First-principles data

HSE06 run on V_O with 2 added H near the a-ZrO2/a-SiO2 interface, in the amorphous ZrO2, 1.2 Å away from interface 1 (remark: one site in one model; the defect moves or rebonds away from this site; a lower structure may be missing; the passivant doesn't stay bonded at the defect; a nearby site is lower; a lower state of another sort isn't counted; not checked against measurements) finished: binding energy (positive if bound) relative to 2 separate atoms of interstitial H 4.6 Å into the amorphous ZrO2, Fermi level at the VBM of amorphous ZrO2 = -1.85 eV, E_bind (>0 if bound) with respect to 2 separate H_i at 4.6 Å inside a-ZrO2, E_F at the a-ZrO2 mid-gap = -1.85 eV